Simulation summary

Bi$_4$GeS$_7$ (Cm, No. 8) | r2SCAN+rVV10 | principal component of the electric field gradient at the germanium site: -3.94 ×10²¹ V/m² | EFG asymmetry parameter η at the Ge site: 0.11 | Ge quadrupolar coupling constant C$_Q$ (absolute value): 18.7 MHz | highest Ge NQR frequency: 3.11 MHz
Na$_5$Sm$_4$Si$_4$O$_{16}$F (I-4, No. 82) | r2SCAN meta-GGA | principal component of the electric field gradient at the silicon site: 1.07 ×10²¹ V/m² | EFG asymmetry parameter η at the Si site: 0.24 | principal component of the electric field gradient at the fluorine site: -3.49 ×10²¹ V/m² | EFG asymmetry parameter η at the F site: 0.00
Y$_2$Rh$_3$Zn (R-3m, No. 166) | r2SCAN meta-GGA | principal component of the electric field gradient at the yttrium site: 1.64 ×10²¹ V/m² | EFG asymmetry parameter η at the Y site: 0.00 | principal component of the electric field gradient at the rhodium site: 9.98 ×10²¹ V/m² | EFG asymmetry parameter η at the Rh site: 0.96 | principal component of the electric field gradient at the zinc site: -5.80 ×10²¹ V/m² | EFG asymmetry parameter η at the Zn site: 0.00
Th$_3$NpN$_6$ (R-3, No. 148) | r2SCAN meta-GGA | principal component of the electric field gradient at the thorium site: -34.5 ×10²¹ V/m² | EFG asymmetry parameter η at the Th site: 0.13 | Th quadrupolar coupling constant C$_Q$ (absolute value): 2595 MHz | highest Th NQR frequency: 776 MHz